Computed values

With r2SCAN+rVV10, we obtain for MoH2Br8 (No. 12) an electron effective mass along a direction 9° from [100] of 0.86 mₑ, a me* along b of 1.2 mₑ and an effective mass of electrons at an angle of 9° to the normal of the ab plane of 2.6 mₑ.